We ran r²SCAN on TiHfCN (P3m1, no. 156) and found that its calculated band gap is 0.00 eV.
We ran PET-MAD-S 1.6 (machine-learned potential) on HgCdSTe (R3m, no. 160) and found that its ΔHf is -0.44 eV/atom.
We ran PW91 on CdZnC2O6 (R32, no. 155) (2/2 superlattice) and found that its harmonic mean of the directional hole effective masses is 2.134 m₀.
When AlSbO3 (Pm-3m) is calculated with MACE-MPA-0 (machine-learned potential), the ΔHf is -1.98 eV/atom.
We ran MACE-MPA-0 (machine-learned potential) on TaNb3C4 (Pmm2) and found that its V/N is 11.3 Å3/atom.
When a two-dimensional structure of InTe (bilayer, 180° twist, Te on top of Te) is calculated with GGA-PBEsol, the calculated band gap is 1.22 eV.
When a sheet of ZrSeTe (two layers, parallel, Se over Se) is calculated with PBE+D3(BJ) (remark: doubtful), the vacuum work function is 4.89 eV.
When a two-dimensional structure of CrPI (bilayer, 0° twist, P atop Cr) is calculated with LDA (remark: doubtful), the vacuum work function is 4.32 eV.